compound & space group & case & functional & remark & result \\
\hline
iridium silicide IrSi & Pnma & Ir_Si–V_Si defect complex & RPBE & the same calculation in r2SCAN missed its lab check on diffusion in compounds; the perfect crystal would probably distort at 0 K; a lower path may exist; the crystal distorts easily, so it may depend on the cell; may not be converged with the cell's size & sum of defect formation energy and migration barrier along a, stoichiometric crystal at 300 °C 4.51 eV; activation energy for diffusion along c (formation + migration), stoichiometric crystal at 300 °C 4.51 eV \\
rock-salt YAs & Fm-3m & - & PBEsol + Boltzmann transport with electron-phonon scattering & the same calculation in r2SCAN missed its lab check on Hall coefficients for a constant mean free path; may not be converged; the functionals disagree on the Hall coefficient's sign & ordinary low-field Hall coefficient R$_H$ at 295 K (negative for electrons) 1.55 ×10⁻¹⁰ m³/C; phonon-limited Hall mobility μ$_H$ at 295 K 7.5 cm2/V·s \\
amorphous InGaZnO4 (cooled at 270 K/ps) & - & O atom (bonded to 2 Ga and 1 Zn; 3.13 Å from the defect) at an O vacancy (charge +2; the missing O was bonded to 2 In, 1 Ga and 1 Zn; nearest metals In at 2.3 Å, Zn at 2.5 Å, In at 3.0 Å, Ga at 3.3 Å and Ga at 3.4 Å) & HSE06 on r2SCAN geometries & such values missed their lab check; a learned potential made the glass; includes a lasting rearrangement of the glass & C_Q(¹⁷O) 5.23 MHz \\
non-crystalline In–Ga–Zn oxide with [In]:[Ga]:[Zn] = 4:1:1 & - & In atom (bonded to 5 O; 3.77 Å from the defect) at an O vacancy holding one H (charge -1; as H on metal; the missing O was bonded to 3 In and 1 Zn; nearest metals Zn at 1.6 Å, In at 2.1 Å, In at 2.2 Å, In at 3.6 Å and In at 3.7 Å) & HSE06 on r2SCAN geometries & such values missed their lab check, which had only other elements; a learned potential made the glass; it may ionize in a larger cell; metals trap two of the electrons, and in HSE06 such forms are almost never as stable as charge +1; includes a lasting rearrangement of the glass & ¹¹⁵In NQCC (C_Q) 182 MHz \\
isolated W adatom on a pseudomorphic Ag monolayer on Ru(0001) & - & - & r2SCAN+rVV10 & the added element's arrangement is assumed & energy in the hcp hollow less that in the fcc hollow 0.019 eV \\
originally bare rutile-type TiO$_2$(110) slab with 3.5 O nm⁻² removed and 2 Br added in place of each & - & removal of one surface atom as TiBr4(g), 1.15 nm² slab cell & rev-vdW-DF2//r2SCAN+rVV10 & not checked against measurements; an upper bound; sensitive to the slab's thickness & energy of removal at the most favourable site found, using surface ligands where any are needed 2.09 eV \\
a-SiOCN (11 at.% H, Si$_{40}$O$_{40}$N$_{18}$C$_{10}$H$_{14}$ supercell) & - & reaction Si-C + H2O → Si-OH + H-C of one molecule with one Si-C bond, at one 1.88 Å bond picked as typical, with the attacked Si bonded to 2 O, 1 N and 1 C, and the leaving C to 4 Si at angles of 105°, 111° and 122° to the bond & r2SCAN on r2SCAN+rVV10 geometries & barely checked against measurements; the glass is a bond-switching model; probably about 0.2 eV too low, to judge by coupled cluster on molecules & transition-state energy relative to the gas-phase molecule and pristine glass 1.76 eV; E$_a$ (from the molecule's lowest state next to the bond) 1.98 eV \\
Si(111), with one F on each top Si atom & - & etch step (*Si)3SiF + Cl(g) → (*Si)2SiClF + *Si• (Cl• breaking the Si-Si back bond), 1.15 nm² cell & rev-vdW-DF2//r2SCAN+rVV10 & not checked against measurements; without the halogen atom's spin-orbit coupling & reaction energy relative to the separated reactants -1.55 eV; reaction energy from the separated reactants to the product, at the best site found -1.65 eV \\